When a substitutional O impurity neighboring a substitutional Ge impurity (OC–GeC) in cubic diamond (carbon) (charge -1, C1 symmetry, atom: the defect's O, with 1 C and 1 Ge as neighbours) is calculated with r²SCAN, the maximum eigenvalue of the atom's 3×3 on-site Hessian block (all other atoms frozen) is 72.3 eV/Å², the on-site force constant along the intermediate principal axis (all other atoms fixed) is 29.4 eV/Å² and the minimum principal value of the onsite force-constant tensor Φ_ii (all other atoms clamped) is 11.0 eV/Å².

We ran HSE on Cr in an interstitial position (Crᵢ) in luzonite-type Ga₀.₇₅Al₀.₂₅As (an ordered alloy) (remark: a lower state may be missing; a charge may not be stable; a further charge may be stable; this method missed its lab check) and found that its maximum stable charge state is 2 e.

We ran LDA on (Sr, Hf)-codoped w-AlN with Sr on 4.17% and Hf on 4.17% of cation sites (stress-free, one quasi-random Al44Sr2Hf2N48 cell, uniform polarization reversal through the layered hexagonal structure) (remark: the same calculation in r2SCAN+rVV10 missed its lab check; real films switch at far lower fields) and found that its E_c (intrinsic, max. path slope, forward) is 25.6 MV/cm and its intrinsic coercive field for backward switching, from the steepest slope of the energy path is 25.4 MV/cm.

When the adsorbed product of the step O-H* + Zr(NMe2)4 → O-Zr(NMe2)3* + HNMe2 on hydroxylated m-HfO₂(1̄11) surface with terminal OH, bridging OH and H₂O coverages of 2.3, 2.3 and 2.3 nm⁻² (coverage 0.76 per nm²) is calculated with r2SCAN on r2SCAN+rVV10 geometries (remark: the product may have lower forms), the E_vac(with adsorbate) − E_vac(without adsorbate) is -0.45 eV.

When the reaction of [Mn(C₂H₃N₃)(H₂O)₅]²⁺ with C₂H₃N₃ in water to give [Mn(C₂H₃N₃)₂(H₂O)₄]²⁺ and H₂O (ligand, in any protonation state: 1,2,4-triazole) is calculated with r2SCAN-D4/SMD//B3LYP-D4 with no outer waters (remark: the same calculation in ωB97M-V/SMD missed its lab check; the method's mean absolute error on like measurements is 10.1 log units), the common logarithm of the equilibrium binding constant at 25 °C is -0.5.

We ran r2SCAN ΔSCF on r2SCAN+rVV10 geometries on an N atom (in a molecule with no bond to the surface; bonded to 2 C and Hf; one of 3 alike) of intact adsorbed HfCp(NMe2)3 on β-Si3N4(0001) with 6.0 NH2 and 6.0 NH per nm² (coverage 0.67 per nm²) (remark: not checked against measurements) and found that its core-level N 1s binding-energy shift relative to N bonded to 2 C and Hf in gaseous HfCp(NMe2)3, a mean over 3 such atoms is -0.69 eV, its ground-state (initial-state) contribution to the N 1s binding-energy shift relative to N bonded to 2 C and Hf in gaseous HfCp(NMe2)3, averaged over 3 such atoms is 0.01 eV and its final-state effect in the N 1s core-level binding energy shift with respect to N coordinated to 2 C and Hf in gas-phase (C5H5)Hf(NMe2)3, averaged over 3 such atoms is -0.70 eV.

We ran DLPNO-CCSD(T)/CBS//B3LYP-D4 plus ωB97M-V/SMD solvation with no outer waters on aqueous [AsO₂(HPO₄)(OH)]²⁻ + 2 H⁺ + 2 e⁻ → [As(PO₄)(OH)₂]²⁻ + H₂O (ligand, in any protonation state: phosphate) (remark: the same calculation in ωB97M-V/SMD missed its lab check; the method's mean absolute error on like measurements is 0.29 V) and found that its E°_red (vs. SHE) is 0.51 V.

We ran optB88-vdW//rev-vdW-DF2 on the reaction AlH(iPr-amd)* → AlH* + iPr-amd* on Co(0001) (iPr-amd: N,N'-diisopropylacetamidinate) (remark: this method puts whole depositions too far uphill) and found that its reaction energy with each species adsorbed separately is -0.02 eV.

When the gas-phase abstraction reaction Ru(C4H6)(PhEt) + O → Ru(cyclo[C(CH₂CH₂)CHCHCHCHCH])(CH₂CHCHCH₂) + OH (PhEt: ethylbenzene) is calculated with PW6B95-D3(BJ)//ωB97X-D3(BJ) (remark: the same calculation in ωB97M-V missed its lab check on transition metals' reaction enthalpies), the ΔH_rxn at 298 K is -7.6 kJ/mol.

We ran HSE06 on r2SCAN geometries on an O atom (bonded to 4 In at 2.07 to 2.37 Å) in amorphous In-Zn oxide (In:Zn = 5:1) (defect-free, quenched sample 4) (remark: such values missed their lab check; a learned potential made the glass) and found that its ¹⁷O NMR quadrupolar coupling parameter C_Q is 2.29 MHz.

When gaseous Y(C10H10F7O2)3(bipy) (C10H10F7O2 has SMILES CC(C)(C)C(=O)C=C([O-])C(F)(F)C(F)(F)C(F)(F)F) (from the crystal with space group P21/c, 4 formula units per primitive cell, hypothetical packing copied from the Dy analogue) is calculated with rev-vdW-DF2, the permanent dipole moment is 9.08 D, the mean bond length ⟨d(Y–O)⟩ is 2.315 Å and the mean bond length ⟨d(Y–N)⟩ is 2.539 Å.

We ran r2SCAN+rVV10 on the band of the O-H stretch of hydrogen-bonded OH bonded to three Al (one mode per cell) at the reacting site before the step O-H* + HfCl4 → O-HfCl3* + HCl on Al₂O₃ (amorphous, surface OH: 7.2 nm⁻²) (1.1 nm² cell) (remark: one small patch, and a learned potential made the glass; other bonds also changed, which the equation doesn't show) and found that its ⟨d⟩ of the stretching bonds is 1.053 Å, its longitudinal Cartesian force constant between the bonded atoms is 17.4 eV/Å² and its H···O hydrogen-bond length is 1.47 Å.

When an O atom (bonded to 3 In and 1 Zn; 3.34 Å from the defect) at interstitial H (charge -1; as a hydroxyl; nearest metals Zn at 2.4 Å, Zn at 2.5 Å, Zn at 2.6 Å, Zn at 2.8 Å and In at 3.3 Å) in In-Zn-O in the amorphous phase (In:Zn at. ratio 1:1) is calculated with HSE06 on r2SCAN geometries (remark: such values missed their lab check; a learned potential made the glass; it may ionize in a larger cell; metals trap two of the electrons, and in HSE06 such forms are almost never as stable as charge +1), the ¹⁷O NMR quadrupolar coupling parameter C_Q is -1.75 MHz.

When H in an interstitial position neighboring substitutional Ge on the Si site (Hᵢ–Ge_Si) in 4H-silicon carbide [P6₃mc] (on the quasi-cubic site of Si, net spin 1 μB at charge 0 and 0 μB at charge -1) is calculated with HISS + one-dimensional multiphonon theory with HSE06 coupling (remark: one charge is never the lowest (negative U); the pair isn't bound at some charges; from an extrapolated curve; other routes probably dominate; such values missed their lab check badly, and real capture can be far faster), the σ_p (direct multiphonon, 300 K, q = -1) is 4.2e-18 cm².

When Cu at the coincidence interface of Mo(110) with N-terminated wurtzite AlN(000-1) (one solute atom per 0.84 nm², matched at 6:5 surface cells, rotated by 19.5°, AlN strained by 1.4% and -0.6%) is calculated with GGA-PBEsol (remark: the same calculation in r2SCAN missed its lab check; an idealized interface, with no sites tried inside the AlN; includes a transfer of charge that parted faces wouldn't have), the Rice-Wang embrittlement energy per solute atom, signed negative for embrittlers and positive for cohesion enhancers, solute ending up on the AlN fracture surface is -0.79 eV.

When AlH2(EtCp) adsorbed on Al/Ru-terminated RuAl(110) is calculated with optB88-vdW//rev-vdW-DF2 (remark: the same calculation in rev-vdW-DF2 missed its lab check; an adsorbate's ring lies on the surface, and has nearly left its metal), the chemisorption or physisorption energy (negative if bound) is -4.16 eV and the reaction energy of formation from solid aluminum, gaseous CH₄ and gaseous H₂ is 3.38 eV.

We ran rev-vdW-DF2 on Ta(CH₃O)(NH₃)* → Ta(CH₃O)(NH₂)* + H* on the N-terminated ε-TaN(101̄1) surface and found that its nitrogen-hydrogen distance in the activated complex (bond being broken) is 1.32 Å, its ν_imag of the transition state (magnitude, slab frozen) is 1264 1/cm, its total net Bader charge of the adsorbed species in the TS geometry is 0.60 e and its ZPE difference between transition state and initial state is -0.17 eV.

When the gas-phase protolysis Cu(hfac)(vtms) + CH3OH → Cu(CH3O)(vtms) + Hhfac (Hhfac: hexafluoroacetylacetone (enol), hfac: hexafluoroacetylacetonate, vtms: vinyltrimethylsilane, SiC5H12) is calculated with ωB97M-V//ωB97X-D3(BJ) (remark: this method missed its lab check on transition metals' reaction enthalpies), the ΔH_rxn at 298 K is 140.2 kJ/mol, the reaction Gibbs energy Δ_rG at 100 °C and 1 bar is 128.6 kJ/mol, the reaction Gibbs energy Δ_rG at 200 °C and 1 bar is 125.3 kJ/mol, the reaction Gibbs energy Δ_rG at 300 °C and 1 bar is 122.0 kJ/mol and the reaction Gibbs energy Δ_rG at 400 °C and 1 bar is 118.7 kJ/mol.

When Y at the Σ7 (321)[-111] symmetric tilt grain boundary in bcc Mo (substituting on the most open Mo site, one solute atom per 0.93 nm²) is calculated with r²SCAN (remark: this method missed its lab check), the segregation energy from substitutional solution in bulk molybdenum (negative when the solute is bound) is -1.86 eV.

We ran HSE06 on r2SCAN geometries on an O atom (bonded to 3 In and 1 Ga at 1.85 to 2.52 Å) in amorphous In-Ga-Zn oxide (In:Ga:Zn = 3:2:1) (defect-free, quenched sample 5) (remark: such values missed their lab check; a learned potential made the glass) and found that its ¹⁷O NMR quadrupolar coupling parameter C_Q is 3.16 MHz.

We ran r2SCAN on HSE06 geometries on a substitutional Mo impurity (MoGe) in diamond-cubic germanium [Fd3̄m] (at the measured lattice, charge 0, spin 1, about Td symmetry, nucleus: Ge with 3 Ge at 2.45 Å and 1 Mo at 2.49 Å, 2.49 Å from the atom with the most spin, mean of 4 alike) (remark: the isotropic part lacks core polarization) and found that its ⁷³Ge Fermi contact hyperfine interaction is 14.1 MHz and its anisotropic ⁷³Ge hyperfine coupling constant b (A∥ = a + 2b) is 0.89 MHz.

We ran HSE06 on r2SCAN geometries on a Ga atom (bonded to 5 O; to 4 O without the defect; 2.58 Å from the defect) at interstitial H (charge -1; as a hydroxyl; nearest metals Ga at 2.5 Å, Zn at 2.5 Å, Ga at 2.6 Å, Ga at 2.7 Å and Ga at 2.9 Å) in Ga-Zn-O in the amorphous phase (Ga:Zn at. ratio 5:1) (remark: such values missed their lab check; a learned potential made the glass; metals trap two of the electrons) and found that its C_Q(⁷¹Ga) is 11.8 MHz.

When a Zn atom (bonded to 4 O; 3.28 Å from the defect) at an O vacancy with one H 3.9 Å away (charge -1; as H on metal; the missing O was bonded to 1 In and 3 Zn; the metals nearest to the vacant site are In at 1.7 Å, Zn at 1.8 Å, In at 2.4 Å, In at 2.5 Å and Zn at 3.2 Å) in In-Zn-O in the amorphous phase (In:Zn at. ratio 1:2) is calculated with HSE06 on r2SCAN geometries (remark: such values missed their lab check; a learned potential made the glass; it may ionize in a larger cell; metals trap two of the electrons, and in HSE06 such forms are almost never as stable as charge +1; includes a lasting rearrangement of the glass), the C_Q (e²qQ/h) of ⁶⁷Zn is -28.6 MHz.

When interstitial N diffusion in osmium [P6₃/mmc] (in the fastest direction, along [001], under 1 bar of N2, as if the solution stayed dilute and no compound formed) is calculated with PBEsol + harmonic transition-state theory on rescaled r2SCAN geometries and vibrations (remark: the same calculation in r2SCAN missed its lab check on diffusivities; reaching this path from the most stable site may cost more), the log10 permeability in atoms/(m·s) at 100 °C is -39.3, the log10 permeability in atoms/(m·s) at 400 °C is -13.9 and the log10 permeability in atoms/(m·s) at 800 °C is -2.0.